Calculated properties

According to PBEsol, the neutral point defect V<sub>Cu</sub> in TiCuSb (space group I4/mmm, No. 139) (30-atom host supercell, chemical potentials taken from the elemental phases) has a ΔE<sub>f</sub> of 0.40 eV. At the HSE06 level, a La<sub>5</sub>In<sub>3</sub>(101) slab (space group I4/mcm, No. 140) (film 8.3 angstroms in thickness) (remark: doubtful: it includes the strain energy of another functional's geometry) shows a γ<sub>surf</sub> of 0.85 J m-2. According to SevenNet-0 (machine-learned potential), CuAg<sub>3</sub>Bi<sub>2</sub>O<sub>6</sub> (space group Pc, No. 7) has a highest phonon frequency at q = 0 for the cell used in the calculation of 543.5 1/cm. According to LDA, the point defect W<sub>Pt</sub> in L12-ordered Fe<sub>3</sub>Pt (1/8 substitution) (remark: doubtful: it includes the strain energy of another functional's geometry) has a substitution energy E<sub>sub</sub> of 0.10 eV. According to HSE06, a Ta<sub>5</sub>Mn<sub>4</sub>Rh(101) slab (space group P4/mmm, No. 123) (film 11.8 angstroms in thickness) has a D(E) averaged from about 0.2 eV below to about 0.2 eV above E<sub>F</sub> of 0.349 states/eV per atom, a near-E<sub>F</sub> spin polarization of 6.55 % and a maximum site-projected spin moment of 4.326 μ_B. According to r²SCAN+rVV10, a SrPtAuSn<sub>2</sub>(100) slab (space group P4/nmm, No. 129) (film 9.4 angstroms in thickness) (remark: doubtful) has a D(E) averaged from about 0.2 eV below to about 0.2 eV above E<sub>F</sub> of 0.504 states/eV per atom. According to r²SCAN, a Rh<sub>5</sub>AgIn<sub>4</sub>(101) slab (space group P4/mmm, No. 123) (film 6.2 angstroms in thickness) has a vacuum work function of 3.99 eV. According to BLYP, Ga substituting for In (6-fold site) in Ba2In2O5 (space group Ima2) (1 in 8) (remark: doubtful: it includes the strain energy of another functional's geometry) has a substitution energy E<sub>sub</sub> of -0.14 eV. At the PET-OMAD-S (machine-learned potential) level, the neutral point defect Si<sub>C</sub> in Ti<sub>4</sub>SiC<sub>2</sub>Sb (space group P-6m2, No. 187) (32-atom host supercell, chemical potentials taken from the elemental phases) shows a ΔE<sub>f</sub> of 3.10 eV. According to HSE06, Ta substituting for Mn in τ-MnAl (space group P4/mmm) (1 in 16) (remark: doubtful) has a net spin magnetisation per cell of 56.64 μ_B. According to PBEsol, the (110) surface of MgCoAs (space group Pnma) (10.1 Å film) has a D(E) averaged from about 0.2 eV below to about 0.2 eV above E<sub>F</sub> of 0.636 states/eV per atom, a near-E<sub>F</sub> spin polarization of -16.31 % and a maximum site-projected spin moment of 0.885 μ_B. At the vdW-DF3-opt1 level, a HgZnO<sub>2</sub>(110) slab (space group I-42d, No. 122) (film 5.3 angstroms in thickness) shows an IP of 6.34 eV. According to PBEsol, a HfIrCoAl(110) slab (space group F-43m, No. 216) (film 6.5 angstroms in thickness) has a D(E) averaged from about 0.2 eV below to about 0.2 eV above E<sub>F</sub> of 0.662 states/eV per atom and a maximum site-projected spin moment of 0.000 μ_B. At the SevenNet-0 (machine-learned potential) level, a neutral Mn-on-Pd antisite (site 1 of 5) in WMnPd14 (space group P4/mmm) (32-atom cell, from the pure elements) shows a ΔE<sub>f</sub> of -0.99 eV. At the PET-OMat-S (machine-learned potential) level, PdNi3 (space group R-3m) shows a c<sub>44</sub> of 71.56 GPa, a Voigt-Reuss-Hill Poisson ratio ν<sub>VRH</sub> of 0.315, a v<sub>L</sub> (polycrystal) of 5.529 km s⁻¹, an aggregate shear-wave velocity V<sub>S</sub> of 2.871 km s⁻¹ and a θ<sub>D</sub>^el of 416.9 K. According to PBEsol, K<sub>2</sub>PtTe<sub>2</sub> (space group Immm, No. 71) has a volume per atom of 31.8 Å^3/atom. According to SevenNet-l3i5 (machine-learned potential), the point defect Pt<sub>Ir</sub> in IrNiCu<sub>2</sub>Al<sub>4</sub> (space group Cmm2, No. 35) (1/4 substitution) has a substitution energy E<sub>sub</sub> of 0.15 eV. According to r²SCAN, a B27 TiSi(110) slab (film 6.3 angstroms in thickness) has a mean NN distance of 2.429 Å, a film thickness t from the outermost nuclear positions of 5.389 Å and a closest atom–atom distance of 2.348 Å. According to HSE12, a 2D form of IrSnS<sub>4</sub> (space group C2/m, No. 12) (thickness 1 layer) has a D(E) averaged from about 0.2 eV below to about 0.2 eV above E<sub>F</sub> of 0.599 states/eV per atom. According to PBEsol, the point defect Te<sub>S</sub> (next to 4 Cd) in CdHgSSe (space group P3m1, No. 156) (1/9 substitution) has a substitution energy E<sub>sub</sub> of 0.58 eV. According to HSE12, the point defect W<sub>Hf</sub> in HfZrN<sub>2</sub> (space group Pmmn, No. 59) (1/8 substitution) has a D(E) averaged from about 0.4 eV below to about 0.4 eV above E<sub>F</sub> of 0.218 states/eV per atom. According to r²SCAN+rVV10, the point defect Ca<sub>Sn</sub> (site 1 of 2) in FeSn<sub>2</sub> (space group Fmmm, No. 69) (1/24 substitution) (remark: doubtful: it includes the strain energy of another functional's geometry) has a substitution energy E<sub>sub</sub> of -0.55 eV. At the LDA (VWN) level, a B2 CaPd(110) slab (film 14.7 angstroms in thickness) (remark: doubtful: it includes the strain energy of another functional's geometry) shows a γ<sub>surf</sub> of 0.91 J m-2. According to PBEsol, BaSrFe<sub>4</sub>Se<sub>8</sub> (space group P4/m, No. 83) (remark: not the ground state) has a volume per atom of 21.6 Å^3/atom. According to HSE06+D3, Hg<sub>6</sub>As<sub>3</sub>PCl<sub>4</sub> (space group P1, No. 1) has an energy of mixing ΔE<sub>mix</sub> (reference states: Hg<sub>3</sub>As<sub>2</sub>Cl<sub>2</sub> and Hg<sub>3</sub>P<sub>2</sub>Cl<sub>2</sub>, both in space group P-1) of 2.886 meV/atom. At the LDA level, the point defect Ag<sub>Mg</sub> (site 3 of 3) in Mg<sub>3</sub>Cd<sub>3</sub>S<sub>5</sub>Se (space group Pm, No. 6) (1/6 substitution) (remark: doubtful) shows a net spin magnetisation per cell of 0.178 μ_B and a maximum site-projected spin moment of 0.030 μ_B. At the MACE-MPA-0 (machine-learned potential) level, a Lu<sub>2</sub>BiO<sub>2</sub>(101) slab (space group I4/mmm, No. 139) (film 3.6 angstroms in thickness) shows a γ<sub>surf</sub> of 0.87 J m-2. At the SevenNet-0 (machine-learned potential) level, Mg<sub>2</sub>AgGaS<sub>4</sub> (space group I-42m, No. 121) shows a polycrystalline shear modulus in the Voigt-Reuss-Hill approximation of 18.29 GPa, an E<sub>VRH</sub> of 49.31 GPa, a c<sub>11</sub> of 68.99 GPa, a c<sub>12</sub> of 46.22 GPa, a c<sub>13</sub> of 46.75 GPa and a c<sub>33</sub> of 68.07 GPa. At the PBEsol level, Sr<sub>2</sub>TiNbB<sub>8</sub> (space group Immm, No. 71) shows a D(E) averaged from about 0.4 eV below to about 0.4 eV above E<sub>F</sub> of 0.305 states/eV per atom and an energy of mixing ΔE<sub>mix</sub> (reference states: SrNbB<sub>4</sub> and SrTiB<sub>4</sub>, both in space group P6/mmm) of -2.850 meV/atom. According to r²SCAN, a RhCo(100) slab (space group I4<sub>1</sub>/amd, No. 141) (film 7.2 angstroms in thickness) has a theoretical bandgap of 0.00 eV. At the PBEsol level, the neutral point defect Si<sub>Co</sub> (next to 8 Co) in Co<sub>3</sub>Si (space group Fm-3m, No. 225) (supercell of 32 atoms) shows an average displacement of first-nearest-neighbor atoms away from the defect site of -0.068 Å and a displacement d<sub>max</sub> of the most displaced host atom of 0.068 Å. According to r²SCAN, an In<sub>2</sub>AlAs<sub>3</sub>(010) slab (space group Imm2, No. 44) (film 18.9 angstroms in thickness) has a γ<sub>surf</sub> of 0.60 J m-2.